Formula & Case & Theory & Remark & log10 of the net rate per site in s⁻¹ at 250 °C, for this reaction in the absence of competing ones & log10 of the net rate per site in s⁻¹ at 400 °C, for this reaction in the absence of competing ones & log10 of the net rate per site in s⁻¹ at 550 °C, for this reaction in the absence of competing ones \\
\hline
a-SiO$_2$ with an OH site density of 4.1 sites/nm² & reaction [C5H9O2]* + MoCl5 → Cl* + [C5H9O2]MoCl4 at a full inhibitor layer of pivalic acid (bound by tBuCOOH + OH* → C5H9O2* + H2O; 2.8 per nm²), less one molecule per cell,, supercell area 1.45 nm², p$_{gas}$ = 10 Pa & transition-state theory on rev-vdW-DF2//r2SCAN+rVV10 & not checked against measurements; a higher saddle may lie on the way; an unconfirmed saddle; one patch of a glass that a learned potential made; the slab has a lower form; with estimated vibrations & -14.7 & -11.5 & -9.5 \\